* gaseous PbI4, name: lead tetraiodide: ωB97M-V//ωB97X-D3(BJ) (remark: not checked against measurements; probably a little low, as the bonds to iodine come out too short) vertical electron affinity (VEA) 2.75 eV, E(neutral) − E(anion) at the anion's equilibrium geometry 3.74 eV
* surface decomposition of CH3N* to CH3* + N* on the Si termination of TaSi2(10-12): harmonic transition-state theory on optB88-vdW//rev-vdW-DF2 (remark: the same calculation in rev-vdW-DF2 missed its lab check on barriers; the surface itself rearranges) log10 of the forward rate coefficient in s⁻¹ at 200 °C -4.5, log10 of the forward rate coefficient in s⁻¹ at 300 °C -1.2, log10 of the forward rate coefficient in s⁻¹ at 400 °C 1.0, log10 of the reverse rate coefficient in s⁻¹ per surface site at 300 °C, for unit coverages of the reacting species -4.5
* α-quartz SiO2, substitutional Zr impurity at the Si site (ZrSi), net spin 0 μB at charge 0 and 1 μB at charge -1: r2SCAN + one-dimensional multiphonon theory with HSE06 coupling (remark: the same atoms are lower as another defect; from an extrapolated curve; such values missed their lab check badly, and real capture can be far faster) direct non-radiative multiphonon capture cross-section for electrons at 300 K, defect initially in charge state 0 1.1e-19 cm²
* the gas-phase dissociation IrCp(NH3)⁺ → Ir(NH3) + Cp⁺: ωB97M-V//ωB97X-D3(BJ) (remark: not checked against measurements) reaction energy for dissociation at 0 K 6.18 eV
* hexagonal ZrB2 in P6/mmm, #191, Mo(i) diffusion: HSE06 on r2SCAN geometries (remark: not checked against measurements; a hybrid on so coarse a k-mesh is unreliable in a metal) migration energy in the (001) plane 1.72 eV
* Si, Ga–vacancy pair (GaSi–VSi), charge +1, atom: Si with 3 Si at 2.34 to 2.37 Å and 1 Ga at 2.37 Å, 2.4 Å from the defect: HSE06 ΔSCF on r2SCAN geometries (remark: such values missed their lab check; one k-point can split like atoms by about 0.3 eV; the frozen core may make Si's shifts 10 to 20% too large) Si 2p BE shift vs. pristine crystal -0.08 eV
* GaN(0001) with H2O on one quarter of the topmost Ga atoms and OH on all the others, band of the torsion of OH2 bonded to Ga (the 2nd highest in wavenumber of 3 such; one mode per cell), 1.0 nm² cell: r2SCAN+rVV10 (remark: the slab has an unscreened polarization field) assigned motion's contribution to the vibrational band 71 %
* the gas-phase abstraction Zn(C2H5)2 + OH → Zn(C2H4)(C2H5) + H2O: transition-state theory with Eckart tunneling on ωB97M-V//ωB97X-D3(BJ) (remark: in ωB97M-V at 300 °C it's limited by collisions, so only an upper bound; overstated, as the saddle lies below the reactants) decadic logarithm of the reaction rate constant in cm³ per molecule per second at 100 °C in the high-pressure limit -9.2, decadic logarithm of the reaction rate constant in cm³ per molecule per second at 200 °C in the high-pressure limit -9.2, decadic logarithm of the reaction rate constant in cm³ per molecule per second at 300 °C in the high-pressure limit -9.2, decadic logarithm of the reaction rate constant in cm³ per molecule per second at 400 °C in the high-pressure limit -9.1
* orthorhombic HfO2 in Pca2_1, #29, substitutional Re impurity at the Hf site (ReHf): HSE06 (remark: spin-orbit coupling matters here, and is left out; less sure for a partly filled d or f shell; the host's gap may be too narrow) (3+/2+) CTL above the VBM 1.49 eV, (3+/2+) CTL below the CBM 4.59 eV, (2+/+) CTL above the VBM 1.84 eV, (2+/+) CTL below the CBM 4.23 eV, (+/0) CTL above the VBM 3.07 eV, (+/0) CTL below the CBM 3.01 eV
* 4H-SiC, substitutional N impurity at the C site paired with a Si vacancy (NC–VSi), 4H polytype, charge -2, spin 1/2, on the hexagonal site of C and the quasi-cubic site of Si, about C1 symmetry, nucleus: Si with 4 C at 1.84 to 1.90 Å, 1.84 Å from the atom with the most spin: r2SCAN on HSE06 geometries local spin population from Voronoi analysis 0.011 electrons
* Ti substituting for Al at the Σ5 (310)[001] symmetric tilt grain boundary in CsCl-type NiAl, 1.29 solute atoms per nm²: PBEsol + Landauer transport (remark: the same calculation in r2SCAN missed its lab check on pure metals' clean boundaries; may not be converged) added area-specific resistance vs. the undoped boundary 0.167 fΩ m², AR 0.723 fΩ m², mean probability of electron backscattering at the interface 42.1 %, Landauer conductance divided by cross-sectional area 0.5826 ×10¹⁵ S/m²
* Ti–Br pair (neutral atoms, isolated), lowest electronic state found, classical scattering by the repulsive part of the potential, by centre-of-mass energy: scalar-relativistic LDA (remark: not checked against measurements) momentum-transfer cross section at 100 eV 3.96 Å², momentum-transfer cross section at 300 eV 2.40 Å², momentum-transfer cross section at 1000 eV 1.20 Å², momentum-transfer cross section at 3000 eV 0.593 Å²
* oxygen interstitial defect in amorphous In-Ga-Zn oxide of metal composition In:Ga:Zn = 3:2:1, at a site where it rests at charge 0 as a peroxide ion, with O bonded to In at 2.13 Å, In at 2.27 Å, and O bonded to In at 2.23 Å, In at 2.25 Å, In at 2.34 Å: HISS (remark: a learned potential made the glass; not checked against measurements, and a related check on crystals missed; a single hole may be bound too weakly; one site in one model) (0/-) CTL below the CBM 0.97 eV, (-/2-) CTL below the CBM 1.90 eV, (0/-) CTL above the VBM 2.43 eV, (-/2-) CTL above the VBM 1.50 eV
* B* on Rh(111) with 13.9 pre-adsorbed F* per nm², 1.01 nm² cell: optB88-vdW//rev-vdW-DF2 (remark: the same calculation in rev-vdW-DF2 missed its lab check on clean surfaces) formation energy relative to BH3(g) and H2(g) 0.50 eV, change in adsorbate binding energy from the clean surface (positive = weakened, negative = strengthened) 1.64 eV
* one Br-for-Si substitution 0.5 Å deep in tetragonal MoSi2(112) with Si termination, Br relaxes off the site: rev-vdW-DF2 height of Br relative to the top atomic plane of the clean surface 1.08 Å, deviation of the bromine atom from the regular lattice position 1.88 Å, Br–Si nearest-neighbour distance 2.40 Å, Br–Mo nearest-neighbour distance 2.73 Å, Br Bader charge -0.55 e, maximum atomic displacement d_max in the host 0.31 Å
* Zn-substituted wurtzite Al0.75Sc0.25N, 6.25% on cation sites, with 2.08% of N sites vacant to compensate, stress-free, one quasi-random Al33Sc12Zn3N47 cell, uniform polarization reversal through the layered hexagonal structure: PBEsol (remark: not checked against measurements) ferroelectric switching barrier 90.8 meV per formula unit, E_reversed − E_initial (dopants fixed in place) 19.7 meV per formula unit
* MoO2I2* → MoO2I* + I* on Mo(110) already carrying 8.9 × 10¹⁴ C adatoms/cm², 1.12 nm² cell: RPBE//rev-vdW-DF2 (remark: this method puts whole depositions too far uphill; the surface itself rearranges; the layer rearranges into a higher form than its reference, and a lower one may exist; it may split as it lands; the layer has a lower arrangement that the search missed; may include a further rebuilding of the surface; the products may have a lower form, or attract) ΔE of reaction with adsorbates at infinite separation 0.04 eV
* [Fe(C4H5NO4)(H2O)3]+ in water, octahedral, sextet, ligand bound by 1 amine N and 2 carboxyl O; ligand, in any protonation state: L-aspartate: B3LYP-D4/C-PCM with 12 explicit outer waters dav(Fe–O_carboxyl) 1.992 Å, Fe–N(ligand amine) distance (mean) 2.142 Å, mean iron–oxygen distance for inner-sphere water ligands 2.055 Å, number of hydrogen bonds accepted from the solute by outer-shell water molecules 8, nHB accepted from outer-shell waters 3
* one added water molecule (whole or as two hydroxyls) in amorphous Ga-Zn oxide (Ga:Zn = 1:5), at a site beside a void where it rests at charge 0 as two hydroxyls, with O bonded to Zn at 1.94 Å, Zn at 2.01 Å, Zn at 2.36 Å, and O bonded to Zn at 2.12 Å, Zn at 2.13 Å, Zn at 2.14 Å, Fermi level at the conduction band minimum, against water vapour: HISS (remark: a learned potential made the glass; not checked against measurements, and a related check on crystals missed; without dispersion; one site in one model) energy required to form the defect in charge state 0 -1.67 eV
* O on N's site in a stack of amorphous ZrO2 between TiN(001) electrodes with 5.2 more O per nm², 4.3 Å inside the electrode from interface 1, at a site bonded to 6 Ti, 8.6×10¹³ per cm²: HSE06 (remark: one site in one model; only its sign was checked against measurements) electron barrier shift (positive for an increase in effective work function) 0.00 eV
* oxygen vacancy near the a-Al2O3/a-In3GaZn2O8 interface, 1.3 Å into the amorphous Al2O3 from interface 1: HSE06 (remark: one site in one model; shallow levels aren't counted; a nearby site is lower; a lower state of another sort isn't counted; a lower structure may be missing) thermodynamically stable charge state for all Fermi levels in the gap of amorphous In3GaZn2O8 2 e
* single Mo adatom on a MoS2 monolayer, unreacted with the surface: rev-vdW-DF2 (remark: the same calculation in r2SCAN+rVV10 missed its lab check) Eb = E_slab + E_atom − E_slab+atom 1.70 eV
* SiFI3 adspecies on the Si termination of NbSi2(10-12): r2SCAN+rVV10//rev-vdW-DF2 (remark: the same calculation in rev-vdW-DF2 missed its lab check) adsorption energy E_ads (negative = bound) -0.73 eV, formation energy relative to HF(g), SiH4(g), HI(g) and H2(g) -4.06 eV
* wurtzite AlN with 16.7% Gd on the cation sublattice, stress-free, one quasi-random Al40Gd8N48 cell, uniform polarization reversal through the layered hexagonal structure: LDA Ps = ΔP/2 along the c axis 121.9 μC cm⁻²
* cubic La2C3 in I-43d, #220, r2SCAN structure: HSE06 vF (Fermi-surface average) 2.12 ×10⁵ m/s
* a 3-atom Ni cluster on Ag(111), lowest form found, unreacted with the surface: RPBE (remark: the same calculation in r2SCAN+rVV10 missed its lab check) binding energy per atom relative to isolated adatoms (positive = bound) 0.63 eV, energy required to detach a single atom from the cluster onto the bare surface as an isolated adatom 1.22 eV, formation energy per atom relative to the bulk metal 1.45 eV, binding energy per atom relative to free atoms (positive = bound) 2.68 eV
* clean NiSi(010) slab (Miller indices referred to the Pnma cell with b shortest), O atom (bonded to W, and to Si of the surface) of intact adsorbed WOCl4, coverage 0.89 per nm²: r2SCAN on r2SCAN+rVV10 geometries (remark: the thin slab distorts; the surface is metastable, as it has a lower form; at best metastable, as a reacted form is lower) ground-state Bader charge of O -1.27 e, Q_Bader of O (final state, incl. core-hole charge) -0.84 e, adsorbate Bader electron gain in the core-hole state (overstates charge transfer) 0.75
* gas-phase reaction GeMe3(iPr-amd) → GeMe3 + iPr-amd, iPr-amd: N,N'-diisopropylacetamidinato: a collision-limit estimate on CCSD(T)//PBE0-D3(BJ) (remark: not checked against measurements) log₁₀ of the upper-bound high-pressure-limit rate coefficient in s⁻¹ at 200 °C -15.1, log₁₀ of the upper-bound high-pressure-limit rate coefficient in s⁻¹ at 300 °C -8.8, log₁₀ of the upper-bound high-pressure-limit rate coefficient in s⁻¹ at 400 °C -4.4
* one Ni adatom on pseudomorphic 2 ML Ni/Co(0001): transition-state theory on RPBE (remark: not checked against measurements; the added element's arrangement is assumed) adatom hop rate per path along the easy diffusion direction at 25 °C 9.6e+10 s⁻¹
* Au, O(i) diffusion, path: the lowest for long-range travel: r²SCAN Em 0.56 eV
* gas-phase dissociative electron attachment e⁻ + ZnH(OSiMe3) → ZnH + OSiMe3⁻: r2SCAN-D4//ωB97X-D3(BJ) (remark: not checked against measurements) thermochemical threshold at 0 K 1.63 eV
* single Mo atom adsorbed on a pseudomorphic Pd bilayer on Ru(0001): r2SCAN+rVV10 (remark: this method missed its lab check on metal adatoms; functionals disagree on its spin; the added element's arrangement is assumed) adatom adsorption energy E_ads (gas-phase atom as zero, negative if bound) -3.346 eV